Calculated properties

## AgBiS2 [R-3m, rhombohedral]
r2SCAN results
optical dielectric constant: 15.01